{"formula": "D019 Ni3Sn", "xc": "TM", "density of states within about 0.4 eV of the Fermi level [states/eV per atom]": 0.848}
{"formula": "Ta3Ti2V2C7", "sg": "#166", "case": "F on the C site (F_C) (next to 6 Ta), dopant: F, 14.3%", "xc": "r²SCAN", "density of states within about 0.4 eV of the Fermi level [states/eV per atom]": 0.391}
{"formula": "TaV2Ge6", "sg": "#21", "xc": "r²SCAN+rVV10", "density of states within about 0.4 eV of the Fermi level [states/eV per atom]": 0.420}
{"formula": "TaRu3Co2Al4", "sg": "Amm2", "case": "neutral Ru vacancy (next to 4 Al, 2 Co, 4 Ru and 4 Ta), 40-atom cell", "xc": "r²SCAN", "density of states within about 0.4 eV of the Fermi level [states/eV per atom]": 0.378, "spin polarisation near the Fermi level [%]": -2.28, "net spin moment of the cell [μB]": 1.968, "largest spin moment on one atom [μB]": 0.637}
{"formula": "Sr3MgAl8", "sg": "R3m", "xc": "AM05", "density of states within about 0.4 eV of the Fermi level [states/eV per atom]": 0.554}
{"formula": "Ti2Cr2GaS8", "sg": "#44", "xc": "r²SCAN", "density of states within about 0.4 eV of the Fermi level [states/eV per atom]": 0.117, "spin polarisation near the Fermi level [%]": 61.11, "largest spin moment on one atom [μB]": 2.800}
{"formula": "Hf2Cu2Ga", "sg": "#127", "case": "Sn on the Ga site (Sn_Ga), 1 of 6 replaced", "xc": "GGA-PBEsol", "density of states within about 0.4 eV of the Fermi level [states/eV per atom]": 0.569}
{"formula": "Si4C3Ge", "sg": "#6", "case": "neutral C-on-Si antisite (C_Si) (next to 3 C and 1 Ge), calculated in a cell of 32 atoms", "xc": "r²SCAN", "remark": "doubtful: a reported test of magnetic order or of stability may not show what is said of it", "density of states within about 0.4 eV of the Fermi level [states/eV per atom]": 0.064}
{"formula": "ScZr9In2", "sg": "P4/mmm", "xc": "HSE", "density of states within about 0.4 eV of the Fermi level [states/eV per atom]": 0.837}
{"formula": "HfTi3C2Si2", "sg": "#6", "case": "neutral vacancy on the C sublattice (V_C) (next to 1 Hf and 5 Ti), calculated in a cell of 32 atoms", "xc": "GGA-PBEsol", "density of states within about 0.4 eV of the Fermi level [states/eV per atom]": 0.529}
{"formula": "L12 Fe3Ge", "case": "Ir on the Fe site (Ir_Fe), 1 of 24 replaced", "xc": "HSE", "density of states within about 0.4 eV of the Fermi level [states/eV per atom]": 0.336, "spin polarisation near the Fermi level [%]": -25.91, "largest spin moment on one atom [μB]": 3.094}
{"formula": "Ba2TiMnSe6", "sg": "#164", "xc": "GGA-PBEsol", "density of states within about 0.4 eV of the Fermi level [states/eV per atom]": 0.418, "spin polarisation near the Fermi level [%]": 6.04, "largest spin moment on one atom [μB]": 2.684, "magnetocrystalline anisotropy (positive for an easy axis) [meV/atom]": 0.036, "magnetocrystalline anisotropy per volume (positive for an easy axis) [MJ/m³]": 0.240, "orbital moment of the most magnetic element [μB]": 0.042}
{"formula": "ScTi2Ir9", "sg": "P4/mmm", "case": "neutral Ir vacancy (site 1 of 4), 48-atom cell", "xc": "r²SCAN+rVV10", "density of states within about 0.4 eV of the Fermi level [states/eV per atom]": 0.808}
{"formula": "Ta2NbO6", "sg": "P42/mnm", "xc": "r²SCAN", "density of states within about 0.4 eV of the Fermi level [states/eV per atom]": 0.285}
{"formula": "Ta2WMoS8", "sg": "#187", "case": "Sb on the S site (Sb_S) (site 2 of 4), dopant: Sb, 3.12%", "xc": "rev-vdW-DF2", "density of states within about 0.4 eV of the Fermi level [states/eV per atom]": 0.437}
{"formula": "VPd9Sn2", "sg": "P4/mmm", "case": "Si substituting for Sn, 1 in 4", "xc": "MS-PBEl", "density of states within about 0.4 eV of the Fermi level [states/eV per atom]": 0.529, "spin polarisation near the Fermi level [%]": 24.01, "largest spin moment on one atom [μB]": 1.505}
{"formula": "Ti2Rh", "sg": "I4/mmm", "case": "W substituting for Rh, 1 in 9", "xc": "r²SCAN", "density of states within about 0.4 eV of the Fermi level [states/eV per atom]": 0.800}
{"formula": "CaZn3Ga", "sg": "#107", "xc": "MS0", "density of states within about 0.4 eV of the Fermi level [states/eV per atom]": 0.378}
{"formula": "Ca2Al3Si4", "sg": "#4", "case": "neutral vacancy on the Al sublattice (V_Al) (7-fold site), calculated in a cell of 36 atoms", "xc": "r²SCAN+D4", "density of states within about 0.4 eV of the Fermi level [states/eV per atom]": 0.315}
{"formula": "TaSiC2", "sg": "#8", "xc": "OFR2", "density of states within about 0.4 eV of the Fermi level [states/eV per atom]": 0.319}
{"formula": "MgNi2Al", "sg": "#225", "case": "neutral Al-on-Mg antisite (Al_Mg), calculated in a cell of 32 atoms", "xc": "LDA", "density of states within about 0.4 eV of the Fermi level [states/eV per atom]": 0.534}
{"formula": "Ti3Ta2NbRu6", "sg": "I4/mmm", "case": "neutral Nb-on-Ta antisite, 24-atom cell", "xc": "r²SCAN-L", "density of states within about 0.4 eV of the Fermi level [states/eV per atom]": 1.122}
{"formula": "Ba2MgAl3Ge4", "sg": "#21", "case": "Cd on the Al site (Cd_Al) (5-fold site), 1 of 9 replaced", "xc": "HISS", "density of states within about 0.4 eV of the Fermi level [states/eV per atom]": 0.215}
{"formula": "Sr3YIr8", "sg": "#8", "case": "neutral interstitial He atom (He_i), calculated in a cell of 36 atoms", "xc": "r²SCAN", "density of states within about 0.4 eV of the Fermi level [states/eV per atom]": 0.703}